Simulation summary

Compound & Case & Theory & Remark & Result \\
\hline
O-covered TiN(111) (1 ML O in the sites the next N layer would occupy), 1/3 of the O carrying H & H2O adsorbed on a full inhibitor layer of trimethoxy(propyl)silane (bound by Si(nPr)(OMe)3 + H* → SiC5H13O2* + CH4O; 1.8 per nm²), surface cell area 1.62 nm² & transition-state theory on r2SCAN+rVV10 & this method missed its lab check on layers' densities and losses & Arrhenius activation energy of molecular desorption (250 °C) 0.58 eV; log10 of the prefactor of molecular desorption in s⁻¹ (250 °C) 15.4; log10 of the rate constant of molecular desorption in s⁻¹ (150 °C) 8.5; log10 of the rate constant of molecular desorption in s⁻¹ (250 °C) 9.8; log10 of the rate constant of molecular desorption in s⁻¹ (350 °C) 10.7; log10 of the rate constant of molecular desorption in s⁻¹ (450 °C) 11.3 \\
amorphous HfO$_2$ with 6.7×10¹⁴ OH/cm² & B2H6 adsorbed, surface cell area 1.19 nm² & transition-state theory on rev-vdW-DF2//r2SCAN+rVV10 & not checked against measurements; one patch of a glass that a learned potential made & Arrhenius activation energy of molecular desorption (250 °C) 0.38 eV; log10 of the rate constant of molecular desorption in s⁻¹ (150 °C) 10.8; log10 of the rate constant of molecular desorption in s⁻¹ (250 °C) 11.7; log10 of the rate constant of molecular desorption in s⁻¹ (350 °C) 12.2; log10 of the rate constant of molecular desorption in s⁻¹ (450 °C) 12.6 \\
W (110), bare & tetrakis(dimethylamido)hafnium adsorbed on a full inhibitor layer of pentanenitrile (bound by BuCN → C5H8N* + ½ H2; 2.7 per nm²), less one molecule per cell,, surface cell area 1.48 nm² & transition-state theory on optB88-vdW//r2SCAN+rVV10 & not checked against measurements; its electronic state is in doubt; with estimated vibrations & Arrhenius activation energy of molecular desorption (250 °C) 1.08 eV; log10 of the rate constant of molecular desorption in s⁻¹ (150 °C) 6.2; log10 of the rate constant of molecular desorption in s⁻¹ (250 °C) 8.7; log10 of the rate constant of molecular desorption in s⁻¹ (350 °C) 10.3 \\
disordered RuO2 layer on Ru(0001), with 3.8 OH per nm² (a model of ruthenium's native oxide), carrying the product of O-H* + Mo(NMe2)4 → O-Mo(NMe2)3* + HNMe2 & H2 adsorbed, 1.57 nm² cell & transition-state theory on rev-vdW-DF2//r2SCAN+rVV10 & not checked against measurements; its electronic state is in doubt; one patch of a glass that a learned potential made; the precursor's own reaction is doubtful & Arrhenius activation energy of molecular desorption (250 °C) 0.14 eV; log10 of the rate constant of molecular desorption in s⁻¹ (150 °C) 10.8; log10 of the rate constant of molecular desorption in s⁻¹ (250 °C) 11.2; log10 of the rate constant of molecular desorption in s⁻¹ (350 °C) 11.4; log10 of the rate constant of molecular desorption in s⁻¹ (450 °C) 11.5 \\
wz-CoO(0001) with 5.7 bridging OH nm⁻², as a model of the native oxide on cobalt & bis(tert-butylimido)bis(dimethylamido)molybdenum adsorbed, surface cell area 1.40 nm² & transition-state theory on r2SCAN+rVV10 & not checked against measurements & Arrhenius activation energy of molecular desorption (250 °C) 1.82 eV; log10 of the prefactor of molecular desorption in s⁻¹ (250 °C) 23.1; log10 of the rate constant of molecular desorption in s⁻¹ (150 °C) 1.5; log10 of the rate constant of molecular desorption in s⁻¹ (250 °C) 5.6; log10 of the rate constant of molecular desorption in s⁻¹ (350 °C) 8.4; log10 of the rate constant of molecular desorption in s⁻¹ (450 °C) 10.4 \\
amorphous SiO$_2$ with 4.1×10¹⁴ OH/cm² & bis(hexafluoroacetylacetonato)copper adsorbed on a full inhibitor layer of (dimethylamino)trimethylsilane (bound by SiMe3(NMe2) + H* → SiC3H9* + C2H7N; 2.8 per nm²), surface cell area 1.45 nm² & transition-state theory on HSE06-D3(BJ)//r2SCAN+rVV10 & not checked against measurements; crowded by its periodic images; one patch of a glass that a learned potential made; the slab has a lower form; with estimated vibrations & Arrhenius activation energy of molecular desorption (250 °C) 0.63 eV; log10 of the rate constant of molecular desorption in s⁻¹ (150 °C) 10.9; log10 of the rate constant of molecular desorption in s⁻¹ (250 °C) 12.4 \\
(0001)-oriented wurtzite ZnO with a hydroxyl-terminated surface carrying 5.6 bridged OH groups/nm² & bis(ethylcyclopentadienyl)ruthenium adsorbed, surface cell area 1.08 nm² & transition-state theory on ωB97M-V//r2SCAN+rVV10 & not checked against measurements; the polar slab has an unscreened field & Arrhenius activation energy of molecular desorption (250 °C) 1.09 eV; log10 of the rate constant of molecular desorption in s⁻¹ (150 °C) 4.6; log10 of the rate constant of molecular desorption in s⁻¹ (250 °C) 7.2; log10 of the rate constant of molecular desorption in s⁻¹ (350 °C) 8.8; log10 of the rate constant of molecular desorption in s⁻¹ (450 °C) 10.0 \\
a-Si$_3$N$_4$ with 4.3 F/nm² and 4.3 NH/nm² & tetrakis(ethylmethylamido)hafnium adsorbed, surface cell area 1.16 nm² & transition-state theory on r2SCAN+rVV10 & not checked against measurements; crowded by its periodic images; one patch of a glass that a learned potential made; the slab has a lower form & Arrhenius activation energy of molecular desorption (250 °C) 1.14 eV; log10 of the prefactor of molecular desorption in s⁻¹ (250 °C) 21.5; log10 of the rate constant of molecular desorption in s⁻¹ (150 °C) 8.0; log10 of the rate constant of molecular desorption in s⁻¹ (250 °C) 10.6; log10 of the rate constant of molecular desorption in s⁻¹ (350 °C) 12.3 \\
amorphous MoO$_3$ surface bearing 4.1 OH groups per square nanometer, a model of the native oxide on Mo metal & dimethylbis(methylcyclopentadienyl)hafnium adsorbed, surface cell area 1.46 nm² & transition-state theory on rev-vdW-DF2//r2SCAN+rVV10 & not checked against measurements; one patch of a glass that a learned potential made & Arrhenius activation energy of molecular desorption (250 °C) 0.69 eV; log10 of the rate constant of molecular desorption in s⁻¹ (150 °C) 9.3; log10 of the rate constant of molecular desorption in s⁻¹ (250 °C) 10.9; log10 of the rate constant of molecular desorption in s⁻¹ (350 °C) 12.0; log10 of the rate constant of molecular desorption in s⁻¹ (450 °C) 12.7 \\
amorphous Al$_2$O$_3$ with 7.2×10¹⁴ OH/cm² & Mo(CO)6 adsorbed on a full inhibitor layer of octylphosphonic acid (bound by OctPO3H2 → OctPO3H2*; 4.5 per nm²), less one molecule per cell,, surface cell area 1.11 nm² & transition-state theory on r2SCAN+rVV10 & not checked against measurements; one patch of a glass that a learned potential made; the reference layer relaxed to a lower form; the slab has a lower form; with estimated vibrations & Arrhenius activation energy of molecular desorption (250 °C) 0.49 eV; log10 of the prefactor of molecular desorption in s⁻¹ (250 °C) 16.4; log10 of the rate constant of molecular desorption in s⁻¹ (150 °C) 10.5; log10 of the rate constant of molecular desorption in s⁻¹ (250 °C) 11.7; log10 of the rate constant of molecular desorption in s⁻¹ (350 °C) 12.4 \\
CoSi$_2$(111) (bare, Si-Co-Si termination) & MoCl5 adsorbed on a full inhibitor layer of butanethiol (bound by BuSH → C4H9S* + H*; 3.6 per nm²), surface cell area 1.10 nm² & transition-state theory on rev-vdW-DF2//r2SCAN+rVV10 & not checked against measurements; each molecule is taken to wait as the bound ion; the adsorbed precursor is ionized, so this holds only at about one per cell; with estimated vibrations & Arrhenius activation energy of molecular desorption (400 °C) 1.35 eV; log10 of the rate constant of molecular desorption in s⁻¹ (250 °C) 3.8; log10 of the rate constant of molecular desorption in s⁻¹ (400 °C) 6.7; log10 of the rate constant of molecular desorption in s⁻¹ (550 °C) 8.6 \\
La$_2$O$_3$(0001) (hexagonal, hydroxylated, 10.0 OH/nm²) & tricarbonyl(trimethylenemethane)ruthenium adsorbed on a full inhibitor layer of butanethiol (bound by BuSH + OH* → C4H9S* + H2O; 5.8 per nm²), less one molecule per cell,, surface cell area 1.20 nm² & transition-state theory on r2SCAN+rVV10 & not checked against measurements; the slab has a lower form; the surface has many forms, and lower ones may exist; with estimated vibrations & Arrhenius activation energy of molecular desorption (250 °C) 0.52 eV; log10 of the prefactor of molecular desorption in s⁻¹ (250 °C) 17.6; log10 of the rate constant of molecular desorption in s⁻¹ (150 °C) 11.4; log10 of the rate constant of molecular desorption in s⁻¹ (250 °C) 12.6 \\
Ru (0001), bare & (cyclopentadienyl)tris(dimethylamido)hafnium adsorbed on a full inhibitor layer of (dimethylamino)trimethylsilane (bound by SiMe3(NMe2) → SiC5H14N* + ½ H2; 1.9 per nm²), surface cell area 1.57 nm² & transition-state theory on optB88-vdW//r2SCAN+rVV10 & not checked against measurements; with estimated vibrations & Arrhenius activation energy of molecular desorption (250 °C) 0.82 eV; log10 of the rate constant of molecular desorption in s⁻¹ (150 °C) 9.4; log10 of the rate constant of molecular desorption in s⁻¹ (250 °C) 11.3; log10 of the rate constant of molecular desorption in s⁻¹ (350 °C) 12.5 \\
Co (0001), bare & dimethylbis(methylcyclopentadienyl)hafnium adsorbed, surface cell area 1.47 nm² & transition-state theory on r2SCAN+rVV10 & - & Arrhenius activation energy of molecular desorption (250 °C) 1.58 eV; log10 of the prefactor of molecular desorption in s⁻¹ (250 °C) 19.9; log10 of the rate constant of molecular desorption in s⁻¹ (150 °C) 1.1; log10 of the rate constant of molecular desorption in s⁻¹ (250 °C) 4.7; log10 of the rate constant of molecular desorption in s⁻¹ (350 °C) 7.1; log10 of the rate constant of molecular desorption in s⁻¹ (450 °C) 8.8 \\
W native oxide, modeled as a-WO$_3$ with 4.1 OH/nm² & tetrakis(dimethylamido)hafnium adsorbed on a full inhibitor layer of butylphosphonic acid (bound by BuPO3H2 + OH* → PC4H10O3* + H2O; 1.4 per nm²), surface cell area 1.46 nm² & transition-state theory on r2SCAN+rVV10 & not checked against measurements; one patch of a glass that a learned potential made; with estimated vibrations & Arrhenius activation energy of molecular desorption (250 °C) 1.19 eV; log10 of the prefactor of molecular desorption in s⁻¹ (250 °C) 22.6; log10 of the rate constant of molecular desorption in s⁻¹ (150 °C) 8.4; log10 of the rate constant of molecular desorption in s⁻¹ (250 °C) 11.1; log10 of the rate constant of molecular desorption in s⁻¹ (350 °C) 13.0 \\
Si(100)-(2×1), with one NH2 and one H on each dimer, and every NH2 on the same side of the row & HfCl4 adsorbed, 1.18 nm² cell & transition-state theory on HSE06-D3(BJ)//r2SCAN+rVV10 & not checked against measurements & Arrhenius activation energy of molecular desorption (250 °C) 1.86 eV; log10 of the rate constant of molecular desorption in s⁻¹ (150 °C) -3.8; log10 of the rate constant of molecular desorption in s⁻¹ (250 °C) 0.4; log10 of the rate constant of molecular desorption in s⁻¹ (350 °C) 3.3; log10 of the rate constant of molecular desorption in s⁻¹ (450 °C) 5.4 \\
Mo (110), bare & MoF6 adsorbed on a full inhibitor layer of butanal (bound by butanal → C4H7O* + ½ H2; 5.9 per nm²), surface cell area 1.54 nm² & transition-state theory on rev-vdW-DF2//r2SCAN+rVV10 & not checked against measurements; each molecule is taken to wait as the bound ion; the adsorbed precursor is ionized, so this holds only at about one per cell; with estimated vibrations & Arrhenius activation energy of molecular desorption (400 °C) 1.19 eV; log10 of the rate constant of molecular desorption in s⁻¹ (250 °C) 3.8; log10 of the rate constant of molecular desorption in s⁻¹ (400 °C) 6.4; log10 of the rate constant of molecular desorption in s⁻¹ (550 °C) 8.0 \\
Cu2O(100) with 5.6 bridging OH per nm² (a model of copper's native oxide), carrying the product of O-H* + Ru(acac)2(CO)2 → O-Ru(acac)(CO)2* + Hacac & H2 adsorbed, surface cell area 1.43 nm² & transition-state theory on r2SCAN+rVV10 & not checked against measurements; the precursor's own reaction is doubtful; the reference surface relaxed to a lower form & Arrhenius activation energy of molecular desorption (250 °C) 0.32 eV; log10 of the prefactor of molecular desorption in s⁻¹ (250 °C) 15.5; log10 of the rate constant of molecular desorption in s⁻¹ (150 °C) 11.6; log10 of the rate constant of molecular desorption in s⁻¹ (250 °C) 12.4; log10 of the rate constant of molecular desorption in s⁻¹ (350 °C) 12.9 \\
Cu (111), bare & dicarbonyl(cyclopentadienyl)cobalt adsorbed, surface cell area 0.88 nm² & transition-state theory on r2SCAN+rVV10 & a structure isn't fully relaxed & Arrhenius activation energy of molecular desorption (250 °C) 1.28 eV; log10 of the prefactor of molecular desorption in s⁻¹ (250 °C) 17.7; log10 of the rate constant of molecular desorption in s⁻¹ (150 °C) 2.4; log10 of the rate constant of molecular desorption in s⁻¹ (250 °C) 5.4; log10 of the rate constant of molecular desorption in s⁻¹ (350 °C) 7.3; log10 of the rate constant of molecular desorption in s⁻¹ (450 °C) 8.7 \\
Rh (111), bare & MoCl5 adsorbed on a full inhibitor layer of butanethiol (bound by BuSH → C4H9S* + ½ H2; 7.0 per nm²), less one molecule per cell,, surface cell area 0.99 nm² & transition-state theory on rev-vdW-DF2//r2SCAN+rVV10 & not checked against measurements; each molecule is taken to wait as the bound ion; its electronic state is in doubt; r2SCAN+rVV10's magnetism here may be an artefact; the adsorbed precursor is ionized, so this holds only at about one per cell; the reference layer relaxed to a lower form; with estimated vibrations & Arrhenius activation energy of molecular desorption (400 °C) 1.05 eV; log10 of the rate constant of molecular desorption in s⁻¹ (250 °C) 6.7; log10 of the rate constant of molecular desorption in s⁻¹ (400 °C) 9.0; log10 of the rate constant of molecular desorption in s⁻¹ (550 °C) 10.4 \\
AlN(0001), with NH2 on three in four of the top Al atoms and NH3 on the rest, carrying the product of N-H* + Ru(EtCp)(dmpd) → N-Ru(EtCp)* + Hdmpd & H2 adsorbed, surface cell area 1.00 nm² & transition-state theory on rev-vdW-DF2//r2SCAN+rVV10 & not checked against measurements; the polar slab has an unscreened field; the precursor's own reaction is doubtful & Arrhenius activation energy of molecular desorption (250 °C) 0.04 eV; log10 of the rate constant of molecular desorption in s⁻¹ (150 °C) 11.5; log10 of the rate constant of molecular desorption in s⁻¹ (250 °C) 11.6; log10 of the rate constant of molecular desorption in s⁻¹ (350 °C) 11.6; log10 of the rate constant of molecular desorption in s⁻¹ (450 °C) 11.7 \\
amorphous Ta$_2$O$_5$ with 4.7 OH per nm² after the reaction O-H* + MoO$_2$(acac)2 → O-MoO$_2$(acac)* + Hacac & H2 adsorbed, surface cell area 1.27 nm² & transition-state theory on ωB97M-V//r2SCAN+rVV10 & not checked against measurements; one patch of a glass that a learned potential made; the precursor's own reaction is doubtful; the reference surface relaxed to a lower form; the slab has a lower form & Arrhenius activation energy of molecular desorption (250 °C) 0.04 eV; log10 of the rate constant of molecular desorption in s⁻¹ (150 °C) 12.7; log10 of the rate constant of molecular desorption in s⁻¹ (250 °C) 12.9; log10 of the rate constant of molecular desorption in s⁻¹ (350 °C) 12.9; log10 of the rate constant of molecular desorption in s⁻¹ (450 °C) 12.9 \\
rutile SnO$_2$(110), hydroxylated (terminal OH: 4.7 nm⁻², bridging OH: 4.7 nm⁻²) & bis(ethylcyclopentadienyl)ruthenium adsorbed, surface cell area 1.29 nm² & transition-state theory on optB88-vdW//r2SCAN+rVV10 & not checked against measurements; an electron probably moves on adsorption; sensitive to the slab's thickness & Arrhenius activation energy of molecular desorption (250 °C) 1.07 eV; log10 of the rate constant of molecular desorption in s⁻¹ (150 °C) 4.6; log10 of the rate constant of molecular desorption in s⁻¹ (250 °C) 7.1; log10 of the rate constant of molecular desorption in s⁻¹ (350 °C) 8.7; log10 of the rate constant of molecular desorption in s⁻¹ (450 °C) 9.9 \\